| Compound | Space group | System | Theory | VBM depth below vacuum [eV] |
|---|---|---|---|---|
| Cs2SnTe4Zn | #121 | (100) facet, 18.0 Å thick | LDA | 5.3 |